GaMg2CuTe4 (space group I-42m, no. 121) was studied in GGA-PBEsol, where its volume per atom equals 30.0 Å³ per atom.
Within GGA-PBEsol, Ti2NiFeO6 (space group R3, no. 146) is found to have a DOS near E_F (about ±0.2 eV) of 0.668 states/eV per atom, an electron spin polarization in an energy window around E_F of -100 % and a maximum site-projected spin moment of 3.650 μ_B.
Within MVS, RhNaF6 (space group R-3, no. 148) is found to have a net magnetic moment μ of 0.25 μ_B/atom.
Within MACE-MPA-0 (machine-learned potential), MoK2F6 (space group P-3m1, no. 164) (remark: without LO-TO splitting) is found to have a maximum zone-center phonon frequency (no LO-TO splitting) of 539 cm⁻¹.